[HSE] α-Bi2O2(SeO3): computed band gap = 4.13 eV
[LDA] sodium aluminum tin sulfide NaAlSnS4 [I-4]: computed band gap = 2.19 eV
[HSE] K3BAs2 [C2/c]: computed band gap = 2.10 eV
[r²SCAN] lithium lanthanum oxide LiLaO2 [P21/c]: computed band gap = 4.25 eV
[r2SCAN+rVV10] SmOI [R-3m] (remark: 4f levels left out): computed band gap = 2.40 eV
[r²SCAN] Li2AlO2F [P-3m1]: computed band gap = 7.73 eV
[r²SCAN] Mg-Pd-Bi compound MgPdBi [F-43m]: computed band gap = 0.00 eV
[HSE] Cs2P2S6 [Immm]: computed band gap = 2.91 eV
[HSE] potassium gold oxide KAuO2 [Cmcm]: computed band gap = 3.31 eV
[r²SCAN] tin niobium sulfide Sn2NbS2 [R3m]: computed band gap = 0.00 eV
[DD-RSH-CAM with spin-orbit coupling] CsSeCN [P4/nmm]: computed band gap = 6.27 eV
[DD-r2SCANH] Na2MgSiS4 [I-4]: computed band gap = 5.74 eV
[HSE] sodium silver tungsten oxide NaAgWO4 [P21]: computed band gap = 3.58 eV
[DD-r2SCANH] δ-AlO(OH) [Pmn21]: computed band gap = 9.74 eV
[HSE] K2Ga2As2O7 [P-3m1]: computed band gap = 5.47 eV
[r2SCAN+D4] PSCl [Cmce]: computed band gap = 2.49 eV